Simulation summary

crystal; space group; system; method; remark; result
Co5 Ti3; No. 65; -; MACE-MPA-0 (machine-learned potential); -; lowest optical phonon at the zone centre (negative if imaginary) 62.43 cm⁻¹
Fe1 Nb6 Sb2; No. 189; -; DFT-PBEsol; -; lowest optical phonon at the zone centre (negative if imaginary) 56.33 cm⁻¹
Ge2 Pt2 Y1; No. 129; under an applied pressure of 12 GPa; CHGNet 0.3.0 (machine-learned potential); -; lowest optical phonon at the zone centre (negative if imaginary) 25.16 cm⁻¹
Lu1 Mg1 Ni2 P2; No. 164; -; SevenNet-l3i5 (machine-learned potential); -; lowest optical phonon at the zone centre (negative if imaginary) 106.8 cm⁻¹
SrFeCr2O8; P-3m1; -; PET-OMat-S (machine-learned potential); -; lowest optical phonon at the zone centre (negative if imaginary) -28.84 cm⁻¹
C2 Cd2 Ta1 Ti3; No. 156; -; DFT-PBEsol; -; lowest optical phonon at the zone centre (negative if imaginary) 55.80 cm⁻¹
C9 Se1 Te2 Zn9; No. 189; -; SevenNet-l3i5 (machine-learned potential); -; lowest optical phonon at the zone centre (negative if imaginary) -161.5 cm⁻¹
Fe1 Mn3 Sc2; No. 194; -; SevenNet-l3i5 (machine-learned potential); -; lowest optical phonon at the zone centre (negative if imaginary) -50.58 cm⁻¹
Hg1 Pb4 Te5; No. 139; -; GFN1-xTB (tight binding); -; lowest optical phonon at the zone centre (negative if imaginary) 20.26 cm⁻¹
ordered Cd0.5Mg0.5Se0.5Te0.5; No. 31; -; DFT-PBEsol; -; lowest optical phonon at the zone centre (negative if imaginary) 32.93 cm⁻¹
Au4 Pt4 Zr1; No. 139; -; PET-OMat-S (machine-learned potential); -; lowest optical phonon at the zone centre (negative if imaginary) 75.44 cm⁻¹
ordered ZrSnS3.5Se0.5; No. 8; -; MACE-MPA-0 (machine-learned potential); -; lowest optical phonon at the zone centre (negative if imaginary) 48.22 cm⁻¹
BiPb2NbO6; Amm2; -; MACE-MPA-0 (machine-learned potential); -; lowest optical phonon at the zone centre (negative if imaginary) 46.75 cm⁻¹
Ca2InSbO6; R3; -; SevenNet-0+D3(BJ) (machine-learned potential); -; lowest optical phonon at the zone centre (negative if imaginary) 147.5 cm⁻¹
Al1 Co1 Pt1 Ti1; No. 216; -; WC; -; lowest optical phonon at the zone centre (negative if imaginary) 129.8 cm⁻¹
Sc3ZnO; Cmcm; -; MACE-MPA-0 (machine-learned potential); -; lowest optical phonon at the zone centre (negative if imaginary) 98.42 cm⁻¹
Bi2 Cd2 O7; No. 12; -; SevenNet-0 (machine-learned potential); -; lowest optical phonon at the zone centre (negative if imaginary) -41.49 cm⁻¹
TaNbZr2Ti4As4; Amm2; -; MACE-MPA-0 (machine-learned potential); -; lowest optical phonon at the zone centre (negative if imaginary) 32.73 cm⁻¹
Cr3 Mo4 Nb2; No. 164; -; DFT-PBEsol; -; lowest optical phonon at the zone centre (negative if imaginary) 133.2 cm⁻¹
Ta1 Zr5; No. 189; -; EAM (force field); -; lowest optical phonon at the zone centre (negative if imaginary) 72.97 cm⁻¹
RbAlAsH; P63mc; -; DFT-PBEsol; -; "lowest optical phonon at the zone centre (negative if imaginary) 56.81 cm⁻¹; mean electronic relative permittivity 6.128; long-wavelength refractive index (mean over directions) 2.475; birefringence (extraordinary less ordinary index) -0.507"
Co1 Mn5; No. 38; -; SevenNet-0 (machine-learned potential); -; lowest optical phonon at the zone centre (negative if imaginary) 38.33 cm⁻¹
Al1 Co1 Nb1 Ru1; No. 216; -; PET-OMat-S (machine-learned potential); -; lowest optical phonon at the zone centre (negative if imaginary) 195.4 cm⁻¹
ordered In0.5Ga0.5As; No. 156; -; BEEF-vdW; -; lowest optical phonon at the zone centre (negative if imaginary) 42.43 cm⁻¹
C16H6Cl2N4; P21/c; at 2 GPa; HSE06+D3(BJ); -; lowest optical phonon at the zone centre (negative if imaginary) 23.66 cm⁻¹
TiCu4; I4/m; -; EAM (force field); -; lowest optical phonon at the zone centre (negative if imaginary) 137.3 cm⁻¹
Au2 Sc3 Sn2 Zn2; No. 8; -; DFT-PBEsol; -; lowest optical phonon at the zone centre (negative if imaginary) 52.58 cm⁻¹
La2Zr2O7; P21; -; DFT-r2SCAN; -; "lowest optical phonon at the zone centre (negative if imaginary) 50.37 cm⁻¹; mean electronic relative permittivity 4.447; long-wavelength refractive index (mean over directions) 2.109"
CuTi2Te4; C2/m; -; PET-OMat-S (machine-learned potential); -; lowest optical phonon at the zone centre (negative if imaginary) 53.81 cm⁻¹
Cd1 Mg1 Zr1; No. 129; -; PET-MAD-S 1.6 (machine-learned potential); doubtful: it relaxed to a cell whose proportions differ from the given one's by over 8%; lowest optical phonon at the zone centre (negative if imaginary) 69.51 cm⁻¹
Au1 Na1 Se1; No. 194; -; DFT-PBEsol; -; lowest optical phonon at the zone centre (negative if imaginary) 28.91 cm⁻¹
Na6Fe2O5; Cm; -; MACE-MPA-0 (machine-learned potential); -; lowest optical phonon at the zone centre (negative if imaginary) -54.65 cm⁻¹